MgInCu3Ag (R3m) was studied in r2SCAN-L, where its formation enthalpy equals -0.04 eV per atom.
costibite CoSbS was studied in RPA@r2SCAN, where its formation enthalpy equals -0.45 eV per atom.
PtIrNi2Al4 (Pmm2) was studied in r²SCAN, where its formation enthalpy equals -0.83 eV per atom.
CoRh3Sn8 (#89) was studied in optB86b-vdW (remark: doubtful: it includes the strain energy of another functional's geometry), where its formation enthalpy equals -0.33 eV per atom.
Within GGA-PBEsol, ReNi2 (#63) is found to have a formation enthalpy of -0.06 eV per atom.
Within GGA-PBEsol, CuAgMnSbS4 (#82) is found to have a formation enthalpy of -0.25 eV per atom.
CsNa2SbSe3S (#8) was studied in r²SCAN, where its formation enthalpy equals -0.97 eV per atom.
Within r2SCAN+rVV10, CdHgSe2 (#160) is found to have a formation enthalpy of -0.24 eV per atom.